At the r²SCAN level, Sc$_{4}$Co$_{3}$Ni [P4/mmm] shows a formation energy of -0.35 eV/atom. At the r²SCAN level, Ca2Ru3B5 [C2] shows a formation energy of -0.47 eV/atom.